Computed values

| crystal | space group | system | method | shortest H-Ru interatomic distance [Å] |
|---|---|---|---|---|
| Ru | P63/mmc, hexagonal | substitutional-interstitial Mo-H pair (Mo on the Ru site), 96-site cell, d_pair = 3.31 Å, 3 host neighbors in common, CN(H–Ru) = 6 | r2SCAN | 1.92 |